First-principles data

hexagonal tantalum mononitride (TaN) in #187, Ca in solid solution, rich limits from the elemental reference phases or the onset of spontaneous vacancy formation, neglecting secondary compound phases
functional: PBEsol on r²SCAN geometries
remark: the same calculation in r2SCAN missed its lab check; a structure wasn't relaxed in its final electronic state; this route is in doubt
equilibrium activation energy of diffusion by Ta vacancies, from its most stable site (Ta-rich): 6.69 eV
equilibrium activation energy of diffusion by Ta vacancies, from its most stable site (N-rich): 4.02 eV